[scalar-relativistic Hartree-Fock] isolated neutral Mo–Tc atom pair, lowest electronic state found, spin-unrestricted (remark: unlike r2SCAN's): N_α − N_β at R = 0.45 Å = 5
[scalar-relativistic MP2] isolated neutral Mg–Fe atom pair, lowest electronic state found, spin-unrestricted (remark: less sure, as one determinant describes the pair poorly; unlike r2SCAN's): N_α − N_β at R = 1.2 Å = 0.00
[scalar-relativistic r²SCAN] an isolated pair of neutral Ru and Hg atoms, lowest electronic state found, spin-unrestricted: N_α − N_β at R = 1.6 Å = 2, N_α − N_β at R = 1.8 Å = 2, N_α − N_β at R = 2 Å = 2, N_α − N_β at R = 2.2 Å = 4, N_α − N_β at R = 2.4 Å = 4, N_α − N_β at R = 2.6 Å = 4
[scalar-relativistic r²SCAN] isolated neutral Mg–Pt atom pair, lowest electronic state found, spin-unrestricted: N_α − N_β at R = 0.25 Å = 0.00, N_α − N_β at R = 0.3 Å = 2, N_α − N_β at R = 0.35 Å = 2, N_α − N_β at R = 0.4 Å = 2, N_α − N_β at R = 0.45 Å = 0.00, N_α − N_β at R = 0.5 Å = 2
[scalar-relativistic r²SCAN] an isolated pair of neutral V and Tc atoms, lowest electronic state found, spin-unrestricted: N_α − N_β at R = 0.8 Å = 0.00, N_α − N_β at R = 0.9 Å = 0.00, N_α − N_β at R = 1 Å = 0.00, N_α − N_β at R = 1.1 Å = 0.00, N_α − N_β at R = 1.2 Å = 0.00, N_α − N_β at R = 1.5 Å = 0.00
[scalar-relativistic LDA] isolated neutral Ca–Y atom pair, lowest electronic state found, spin-unrestricted (remark: unlike r2SCAN's): N_α − N_β at R = 0.7 Å = 1, N_α − N_β at R = 0.8 Å = 1, N_α − N_β at R = 2 Å = 1, N_α − N_β at R = 2.6 Å = 3, N_α − N_β at R = 2.8 Å = 3
[scalar-relativistic r²SCAN] isolated neutral Be–Be atom pair, lowest electronic state found, spin-unrestricted: N_α − N_β at R = 0.6 Å = 2, N_α − N_β at R = 0.7 Å = 2, N_α − N_β at R = 0.8 Å = 2, N_α − N_β at R = 0.9 Å = 2, N_α − N_β at R = 1 Å = 2, N_α − N_β at R = 1.1 Å = 2
[scalar-relativistic CCSD(T)] isolated neutral Cr–Kr atom pair, lowest electronic state found, spin-unrestricted (remark: unlike r2SCAN's): N_α − N_β at R = 0.7 Å = 0.00, N_α − N_β at R = 1.8 Å = 4
[scalar-relativistic r²SCAN] an isolated pair of neutral Ar and Tl atoms, lowest electronic state found, spin-unrestricted: N_α − N_β at R = 2.2 Å = 1, N_α − N_β at R = 2.4 Å = 1, N_α − N_β at R = 2.6 Å = 1, N_α − N_β at R = 2.8 Å = 1, N_α − N_β at R = 3 Å = 1, N_α − N_β at R = 3.25 Å = 1
[scalar-relativistic r²SCAN] isolated neutral S–Y atom pair, lowest electronic state found, spin-unrestricted: N_α − N_β at R = 1.1 Å = 3, N_α − N_β at R = 1.2 Å = 3, N_α − N_β at R = 1.3 Å = 3, N_α − N_β at R = 1.4 Å = 1, N_α − N_β at R = 1.5 Å = 1, N_α − N_β at R = 1.6 Å = 1
[scalar-relativistic MP2] isolated neutral K–Mn atom pair, lowest electronic state found, spin-unrestricted (remark: unlike r2SCAN's): N_α − N_β at R = 2.8 Å = 6, N_α − N_β at R = 3 Å = 6
[scalar-relativistic r²SCAN] isolated neutral I–Re atom pair, lowest electronic state found, spin-unrestricted: N_α − N_β at R = 1.8 Å = 4, N_α − N_β at R = 2 Å = 4, N_α − N_β at R = 2.2 Å = 4, N_α − N_β at R = 2.4 Å = 6
[scalar-relativistic r²SCAN] isolated neutral S–Pd atom pair, lowest electronic state found, spin-unrestricted (remark: spin-contaminated, so the true ground state's may differ): N_α − N_β at R = 0.3 Å = 2
[scalar-relativistic MP2] an isolated pair of neutral Fe and Kr atoms, lowest electronic state found, spin-unrestricted (remark: unlike r2SCAN's): N_α − N_β at R = 1 Å = 0.00, N_α − N_β at R = 1.8 Å = 2
[scalar-relativistic PBE0] isolated neutral Li–Ti atom pair, lowest electronic state found, spin-unrestricted (remark: unlike r2SCAN's): N_α − N_β at R = 1.1 Å = 1
[scalar-relativistic r²SCAN] isolated neutral As–Te atom pair, lowest electronic state found, spin-unrestricted: N_α − N_β at R = 0.3 Å = 1, N_α − N_β at R = 0.35 Å = 1, N_α − N_β at R = 0.45 Å = 5, N_α − N_β at R = 0.5 Å = 3, N_α − N_β at R = 0.6 Å = 3, N_α − N_β at R = 0.7 Å = 3
[scalar-relativistic r²SCAN] isolated neutral Ag–Cs atom pair, lowest electronic state found, spin-unrestricted (remark: spin-contaminated, so the true ground state's may differ): N_α − N_β at R = 0.6 Å = 2
[scalar-relativistic LDA] isolated neutral N–K atom pair, lowest electronic state found, spin-unrestricted (remark: unlike r2SCAN's): N_α − N_β at R = 0.2 Å = 0.00, N_α − N_β at R = 0.25 Å = 0.00, N_α − N_β at R = 0.3 Å = 0.00
[scalar-relativistic MP2] isolated neutral Cr–Tl atom pair, lowest electronic state found, spin-unrestricted (remark: less sure, as one determinant describes the pair poorly; unlike r2SCAN's): N_α − N_β at R = 1.5 Å = 7
[scalar-relativistic r²SCAN] an isolated pair of neutral Li and Ne atoms, lowest electronic state found, spin-unrestricted: N_α − N_β at R = 0.05 Å = 1, N_α − N_β at R = 0.07 Å = 1, N_α − N_β at R = 0.1 Å = 1, N_α − N_β at R = 0.125 Å = 1, N_α − N_β at R = 0.15 Å = 1, N_α − N_β at R = 0.2 Å = 1
[scalar-relativistic r²SCAN] isolated neutral Zr–Zr atom pair, lowest electronic state found, spin-unrestricted: N_α − N_β at R = 0.4 Å = 2, N_α − N_β at R = 0.45 Å = 0.00, N_α − N_β at R = 0.5 Å = 0.00, N_α − N_β at R = 0.6 Å = 0.00, N_α − N_β at R = 0.7 Å = 0.00, N_α − N_β at R = 0.8 Å = 0.00
[scalar-relativistic CCSD(T)] an isolated pair of neutral Ti and Pb atoms, lowest electronic state found, spin-unrestricted (remark: less sure, as one determinant describes the pair poorly; unlike r2SCAN's): N_α − N_β at R = 1.6 Å = 0.00
[scalar-relativistic r²SCAN] an isolated pair of neutral Sn and Ta atoms, lowest electronic state found, spin-unrestricted: N_α − N_β at R = 1 Å = 1, N_α − N_β at R = 1.1 Å = 1, N_α − N_β at R = 1.2 Å = 3, N_α − N_β at R = 1.3 Å = 3, N_α − N_β at R = 1.4 Å = 3, N_α − N_β at R = 1.5 Å = 3
[scalar-relativistic r²SCAN] an isolated pair of neutral Y and Ir atoms, lowest electronic state found, spin-unrestricted: N_α − N_β at R = 1 Å = 0.00, N_α − N_β at R = 1.1 Å = 0.00, N_α − N_β at R = 1.2 Å = 0.00, N_α − N_β at R = 1.3 Å = 0.00, N_α − N_β at R = 1.4 Å = 0.00, N_α − N_β at R = 1.5 Å = 0.00